First-principles data

vdW-DF2 predicts that BeBiPSn (Cc) has a calculated band gap of 0.0 eV.
r2SCAN+D3(BJ) gives ordered ZrSnS2.5Se1.5 (P3m1) (at 4 GPa) a calculated smallest direct gap of 1.459 eV.
HSE06 predicts that AlGeMn2Rh2Ti2 (P-4m2) has a calculated band gap of 0.0 eV.
r2SCAN gives Sr3Tl (P4/mmm) a mean Fermi velocity of 3.895 10⁵ m/s, a shear modulus (Hill average) of 11.82 GPa, a Young's modulus (Hill average) of 29.03 GPa, an elastic constant C11 of 38.61 GPa, an elastic constant C12 of 4.95 GPa and an elastic constant C13 of 12.28 GPa.
PET-OMat-S (machine-learned potential) gives Nb3NiRu4 (I4/mmm) an energy of formation of -0.1 eV per atom.
LAK predicts that O3Sn2Zn (P2_1/m) (remark: doubtful: it includes the strain energy of another functional's geometry) has an energy of formation of -1.4 eV per atom.
rVV10 gives CTe2 (P42/mnm) (at 0.5 GPa) a volume of 34 Å³ per atom.
PBEsol gives Ni3V2 (Cmcm) a calculated band gap of 0.0 eV.